Computed values

Pt on Si's site near the interface of SiO2 on Si(001) (model 3), 3.4 Å into the Si from interface 1 by HISS (remark: one site in one model; shallow levels aren't counted) => most stable defect charge state with the Fermi energy at the top of the silicon valence band 0.00 e, q at E_F = E_CBM of Si -1 e